Simulation summary

| Formula | Space group | Case | Functional | Result |
|---|---|---|---|---|
| orthorhombic LuZr$_{2}$N$_{3}$ | Immm | - | r²SCAN | volume 12 Å³/atom |
| Sr2Ag2Al | Immm | neutral Sr vacancy, Sr-rich | r²SCAN | defect formation energy 2.0 eV |
| cubic Nb$_{3}$Sb$_{2}$Te$_{5}$ | I$\bar{4}$3m | - | r2SCAN+rVV10 | mass per unit volume 8.06 g/cm^3; E$_{hull}$ (compound itself excluded from the hull) -22 meV per atom; cohesion energy 4.34 eV per atom |
| monoclinic Cu$_{2}$ZnSiTe$_{3}$S | Cm | Bi$_{\mathrm{Si}}$ | r2SCAN, against HSE06's band edges | donor level below the CBM 0.93 eV; E$_{A}$ − E$_{V}$ 0.49 eV; trap depth of the deepest defect level, relative to the nearest band edge 0.49 eV; defect luminescence band maximum 0.47 eV; classical capture barrier 0.36 eV |
| AgBO2 | Cc | - | r²SCAN | mass per unit volume 4.38 g/cm^3; E$_{hull}$ (compound itself excluded from the hull) 63 meV per atom; cohesion energy 5.31 eV per atom |
| ternary skutterudite Rh$_{2}$Ge$_{3}$Se$_{3}$ | R$\bar{3}$ | - | G0W0 with spin-orbit coupling | calculated E$_{gap}$ 1.1 eV |
| (103) tetragonal LuSnO surface | P4/nmm | - | r²SCAN | specific surface energy 1.0 J m⁻² |
| hexagonal CsScS$_{2}$ | P6$_{3}$/mmc | - | r²SCAN | mass per unit volume 3.88 g/cm^3; E$_{hull}$ (compound itself excluded from the hull) -10 meV per atom; cohesion energy 4.61 eV per atom |